As measured, SnPS3 (monoclinic, second modification) has a density of 3.57 g/cm³ (X-ray density). r2SCAN+rVV10 predicts that SnPS3 in #148 has a cell length a of 6.583 Å, a unit-cell parameter c of 19.17 Å, a density of 3.405 g/cm^3, a nearest-neighbor distance averaged over all atoms of 2.204 Å and a mean interlayer distance of 6.390 Å.

PBEsol predicts that a neutral Ti-on-Ge antisite in Ti6Ge2Si in #157 (54-atom host supercell) has a DOS within ~0.4 eV of E_F of 0.750 states/eV per atom.

PBEsol predicts that the CrRbSe2 (11-20) surface in #166 (t_film = 7.6 Å) has a net magnetic moment μ of 0.75 μB per atom.

r2SCAN+D3(BJ) predicts that Au4AgCu2Sn5 in P3m1 has a DOS within ~0.4 eV of E_F of 0.355 states/eV per atom.